Calculations on monoclinic CoPdNi4 (C2/m) with EAM (force field) yield a volume of 12 Å³ per atom.
With r²SCAN, we obtain for orthorhombic TiMo2TaSi4 (Pmm2) a volume of 15 Å³ per atom.